RPBE predicts that the (001) face of InRh2Si (space group Pmmn) has an adsorption energy of COOH by RPBE of -0.37 eV, an adsorption energy of HCOO by RPBE of -1.41 eV and an adsorption energy of COOH less that of HCOO by RPBE of 1.04 eV.